DFT results

PBEsol gives the (100) tetragonal Al5Ni2Zr surface (space group #139) (8.0-Å-thick slab) a specific surface energy of 1.95 J m-2.
LDA gives an arsenic-on-germanium substitution (As_Ge) (site 1 of 4) in rhombohedral C2Ge2Si3 (space group #160) (1 out of 12) a N(E) within ~0.4 eV of E_F of 0.165 states/eV per atom.
PBEsol gives a neutral Te-on-Pd antisite (12-fold site) in a sheet of Pd5SnTe2 (32-atom cell) an E_vac − E_F of 4.35 eV.
vdW-DF3-opt1 predicts that the (10-10) hexagonal Al5CuY3 surface (space group #189) (18.1-Å-thick slab) has a calculated band gap of 0.00 eV.